DFT results

Q: What does r2SCAN+U give for Mn3Nb6O11 in P-3m1?
A: The vibrational free energy (50 K) is 63 meV/atom, the vibrational free energy (100 K) is 62 meV/atom, the vibrational free energy (200 K) is 54 meV/atom, the vibrational free energy (298 K) is 39 meV/atom, the vibrational free energy (600 K) is -45 meV/atom and the vibrational free energy (1000 K) is -213 meV/atom.

Task: estimate the r2SCAN+rVV10 result for ordered Zr0.75Ti0.25S2 in R-3m.
Answer: vibrational free energy (50 K) 40 meV/atom, vibrational free energy (100 K) 37 meV/atom, vibrational free energy (200 K) 22 meV/atom, vibrational free energy (298 K) -2 meV/atom, vibrational free energy (600 K) -119 meV/atom and vibrational free energy (1000 K) -333 meV/atom

Task: estimate the r2SCAN result for ErNaS2 in R-3m.
Answer: vibrational free energy (50 K) 33 meV/atom, vibrational free energy (100 K) 30 meV/atom, vibrational free energy (200 K) 13 meV/atom, vibrational free energy (298 K) -15 meV/atom, vibrational free energy (600 K) -143 meV/atom and vibrational free energy (1000 K) -372 meV/atom

Q: What does r2SCAN+U give for CrO8P2Sn in P21/m?
A: The vibrational free energy (50 K) is 90 meV/atom, the vibrational free energy (100 K) is 89 meV/atom, the vibrational free energy (200 K) is 81 meV/atom, the vibrational free energy (298 K) is 68 meV/atom, the vibrational free energy (600 K) is -6 meV/atom and the vibrational free energy (1000 K) is -155 meV/atom.